clean TiN (100) facet, reaction Co(CO)3(NO) → Co(CO)3* + NO* at a full inhibitor layer of butanethiol (bound by BuSH → C4H9S* + ½ H2; 5.6 per nm²), supercell area of 1.78 nm² / optB88-vdW//r2SCAN+rVV10 (remark: not checked against measurements; other bonds change too; the inhibitors move aside, over an unknown barrier; the reference layer relaxed to a lower form) / reaction energy (from the separated reactants to the adsorbed products): 2.07 eV
bare (110) face of tungsten, reaction HfCl4 → HfCl3* + Cl* at a full inhibitor layer of FC6H4NH2 (bound by FC6H4NH2 → C6H5NF* + ½ H2; 2.7 per nm²), less one molecule per cell,, cell footprint 1.48 nm², gas pressure set to 10 Pa / transition-state theory on optB88-vdW//r2SCAN+rVV10 (remark: not checked against measurements; from a constrained structure, not a true saddle; with estimated vibrations) / log10 of the net rate per site in s⁻¹, ignoring competing reactions (150 °C): 4.2 / log10 of the net rate per site in s⁻¹, ignoring competing reactions (250 °C): 4.1 / log10 of the net rate per site in s⁻¹, ignoring competing reactions (350 °C): 4.1
bare (111) face of copper, reaction [C6H6N]* + Si2Cl6 → Cl* + [C6H6N]Si(SiCl3)Cl2 at a full inhibitor layer of aniline (bound by aniline → C6H6N* + ½ H2; 5.4 per nm²), less one molecule per cell,, cell footprint 1.48 nm², gas pressure set to 10 Pa / transition-state theory on rev-vdW-DF2//r2SCAN+rVV10 (remark: not checked against measurements; a higher saddle may lie on the way; a lower path may exist; from a constrained structure, not a true saddle; the separated products may be too high; the top may be a constrained point on the way into the layer; with estimated vibrations) / log10 of the net rate per site in s⁻¹, ignoring competing reactions (250 °C): -23.9 / log10 of the net rate per site in s⁻¹, ignoring competing reactions (400 °C): -18.6 / log10 of the net rate per site in s⁻¹, ignoring competing reactions (550 °C): -15.2
H/Ge(100)-(2×1) at one H per dimer atom, reaction Ge-H* + MoF6 → Ge-MoF5* + HF, supercell area of 1.28 nm² / rev-vdW-DF2//r2SCAN+rVV10 (remark: r2SCAN+rVV10 missed its lab check on barriers; the path was followed in a higher electronic state) / transition-state energy (relative to the separated reactants): 0.82 eV
methylated amorphous SiO2 (a model of SiOCH), with 2.8 Si-CH3 and 1.4 OH per nm², reaction CCTBA → Co2(CO)5(C6H10)* + CO (CCTBA = dicobalt hexacarbonyl tert-butylacetylene) at a full inhibitor layer of (dimethylamino)trimethylsilane (bound by SiMe3(NMe2) + H* → SiC3H9* + C2H7N; 0.7 per nm²), 1.45 nm² cell / rev-vdW-DF2//r2SCAN+rVV10 (remark: not checked against measurements; its electronic state is in doubt; one patch of a glass that a learned potential made; the slab may have a lower form) / reaction energy (from the separated reactants to the adsorbed products): 1.32 eV / reaction energy (from the separated reactants to the separated products): 1.54 eV
a-HfO$_2$ with a surface OH coverage of 6.7 per nm², reaction O-H* + Hf(NO3)4 → O-Hf(NO3)3* + HNO3 at a full inhibitor layer of bis(dimethylamino)dimethylsilane (bound by SiMe2(NMe2)2 + H* → SiC4H12N* + C2H7N; 1.7 per nm²), supercell area of 1.19 nm² / r2SCAN+rVV10 (remark: not checked against measurements; an unconfirmed saddle; one patch of a glass that a learned potential made) / transition-state energy (relative to the separated reactants): -1.18 eV / shift of the transition-state energy by the inhibitor (inhibited less uninhibited surface, each at its best site): 0.39 eV
bare Ru(0001), reaction [C6H5O]* + Ru(tmm)(CO)3 → [C6H5O]Ru(tmm)(CO)2* + CO (Ru(tmm)(CO)3 = tricarbonyl(trimethylenemethane)ruthenium) at a full inhibitor layer of phenol (bound by phenol → C6H5O* + ½ H2; 2.5 per nm²), 1.57 nm² cell, gas at 10 Pa / transition-state theory on rev-vdW-DF2//r2SCAN+rVV10 (remark: not checked against measurements; with estimated vibrations) / log10 of the rate constant of the reaction from the adsorbed state in s⁻¹ (250 °C): -4.2
hydroxylated monoclinic ZrO2(-111), with 4.5 bridging OH per nm², carrying the product of O-H* + Mo(MeCp)(CO)2(NO) → O-Mo(CO)2(NO)* + MeCpH, H2 adsorbed, supercell area of 1.33 nm² / r2SCAN+rVV10 (remark: the reference surface relaxed to a lower form) / change in the cell's dipole moment on adsorption (positive if its positive end points outward): 0.00 e Å / zero-point correction to the adsorption energy: 0.04 eV / harmonic entropy of adsorption (250 °C, 1 bar): -58 J/(mol K)
bare (110) face of molybdenum, (tert-butylimido)tris(dimethylamido)tantalum adsorbed on a full inhibitor layer of aniline (bound by aniline → C6H6N* + ½ H2; 2.6 per nm²), cell footprint 1.54 nm², gas pressure set to 10 Pa / transition-state theory on rev-vdW-DF2//r2SCAN+rVV10 (remark: not checked against measurements; with estimated vibrations) / log10 of the equilibrium fractional coverage by the intact molecule, ignoring reactions (250 °C): -9.0
disordered RuO$_2$ adlayer on Ru(0001) with surface OH coverage of 3.8 per nm² (model of native RuOx on Ru), HfCl4 adsorbed on a full inhibitor layer of pyridine (bound by pyridine → pyridine*; 1.9 per nm²), less one molecule per cell,, cell footprint 1.57 nm², gas pressure set to 10 Pa / transition-state theory on optB88-vdW//r2SCAN+rVV10 (remark: not checked against measurements; a better pose may have been missed; its electronic state is in doubt; one patch of a glass that a learned potential made; with estimated vibrations) / log10 of the equilibrium fractional coverage by the intact molecule, ignoring reactions (250 °C): 0.0
amorphous MoO$_3$ with 4.1 OH/nm² (model of the native oxide on Mo), reaction O-H* + Ru(tmm)(CO)3 → O-Ru(CO)3(tmm·H)* (Ru(tmm)(CO)3 = tricarbonyl(trimethylenemethane)ruthenium) at a full inhibitor layer of bis(dimethylamino)dimethylsilane (bound by SiMe2(NMe2)2 + H* → SiC4H12N* + C2H7N; 2.0 per nm²), supercell area of 1.46 nm² / optB88-vdW//r2SCAN+rVV10 (remark: not checked against measurements; a structure isn't fully relaxed; from a constrained structure, not a true saddle; one patch of a glass that a learned potential made) / transition-state energy (relative to the separated reactants): 0.82 eV / activation barrier (from the adsorbed state): 1.58 eV / shift of the transition-state energy by the inhibitor (inhibited less uninhibited surface, each at its best site): 0.82 eV
a-Al$_2$O$_3$ with a surface OH coverage of 7.2 per nm², reaction O-H* + MoCl5 → O-MoCl4* + HCl at a full inhibitor layer of phenylphosphonic acid (bound by PhPO3H2 + OH* → PC6H6O3* + H2O; 3.6 per nm²), supercell area of 1.11 nm² / optB88-vdW//r2SCAN+rVV10 (remark: not checked against measurements; one patch of a glass that a learned potential made; other bonds change too; the slab has a lower form) / reaction energy (from the separated reactants to the adsorbed products): 1.84 eV / reaction energy (from the separated reactants to the separated products): 1.94 eV
wurtzite-structure (B4) CoO(0001) with 5.7 bridging OH per nm², standing in for the native oxide of cobalt, bis(ethylcyclopentadienyl)ruthenium adsorbed on a full inhibitor layer of 3-hexyne (bound by hexyne + H* → C6H11*; 2.8 per nm²), less one molecule per cell,, cell footprint 1.40 nm², gas pressure set to 10 Pa / transition-state theory on r2SCAN+rVV10 (remark: not checked against measurements; with estimated vibrations) / log10 of the equilibrium fractional coverage by the intact molecule, ignoring reactions (250 °C): -6.2
amorphous WO3 with 4.1 OH per nm² (a model of tungsten's native oxide), carrying the product of O-H* + Mo(MeCp)(CO)2(NO) → O-Mo(CO)2(NO)* + MeCpH, reaction Mo(CO)2(NO)* + H2 → MoH(CO)2(NO)* + H* (with that H on an atom that held the fragment), supercell area of 1.46 nm² / HSE06-D3(BJ)//r2SCAN+rVV10 (remark: not checked against measurements; a lower path may exist; one patch of a glass that a learned potential made; the path was followed in a higher electronic state; the precursor's own reaction is doubtful) / transition-state energy (relative to the separated reactants): 1.19 eV
Si(100)-(2×1), with one H on each dimer atom, carrying the product of Mo(C6H6)2 → Mo(C6H6)* + C6H6, reaction Mo(C6H6)* + H2 → Mo(H2)* + C6H6 (with further changes of bonds, with the co-reactant's H-H bond parted), supercell area of 1.18 nm² / HSE06-D3(BJ)//r2SCAN+rVV10 (remark: not checked against measurements; other bonds change too; the precursor's own reaction is doubtful; the reference surface isn't in its lowest form; the reference surface relaxed to a lower form) / reaction energy (from the separated reactants to the separated products): 1.69 eV
bare (001) face of TiSi$_2$ in the C54 structure (Strukturbericht notation), H2O adsorbed on a full inhibitor layer of acetylacetone (enol) (bound by Hacac → C5H7O2* + H*; 2.6 per nm²), supercell area of 1.57 nm² / transition-state theory on optB88-vdW//r2SCAN+rVV10 (remark: r2SCAN+rVV10 missed its lab check on layers' densities and losses; includes a rearrangement of the surface; the slab has a lower form) / log10 of the rate constant of molecular desorption in s⁻¹ (150 °C): 12.1